Calculated properties

Eliashberg theory (on r2SCAN's linear response, with PBEsol's spin-orbit correction) predicts that ThScSn [P63/mmc] has a λ⟨ω²⟩ (r2SCAN, with any SOC correction) of 102 meV² and a logarithmic average phonon frequency ω_log in r2SCAN, including any spin-orbit correction of 11.1 meV. r2SCAN meta-GGA predicts that KSrNb2O6 [P4/mmm] has a λ⟨ω²⟩ (r2SCAN, with any SOC correction) of 485 meV² and a logarithmic average phonon frequency ω_log in r2SCAN, including any spin-orbit correction of 40.3 meV. r2SCAN meta-GGA gives Sc4GeS3 [I4/mmm] a λ⟨ω²⟩ (r2SCAN, with any SOC correction) of 216 meV², a logarithmic average phonon frequency ω_log in r2SCAN, including any spin-orbit correction of 23.2 meV and a superconducting thermodynamic critical field Bc at T = 0 K of 0 mT. r2SCAN meta-GGA gives ordered TiGe0.5Si0.5 [P21/m] a λ⟨ω²⟩ (r2SCAN, with any SOC correction) of 114 meV² and a logarithmic average phonon frequency ω_log in r2SCAN, including any spin-orbit correction of 26.1 meV.